Computed values

* GaN in P63mc, wurtzite structure, in shear on (10-11) along [-12-10], other stresses relaxed: r2SCAN Ga-N bond length (most elongated bond of this type) under a shear strain of 0% 1.949 Å, Ga-N bond length (most elongated bond of this type) under a shear strain of 1.4% 1.952 Å, Ga-N bond length (most elongated bond of this type) under a shear strain of 3.5% 1.958 Å, Ga-N bond length (most elongated bond of this type) under a shear strain of 7% 1.969 Å, Ga-N bond length (most elongated bond of this type) under a shear strain of 10.5% 1.979 Å, Ga-N bond length (most elongated bond of this type) under a shear strain of 14% 1.992 Å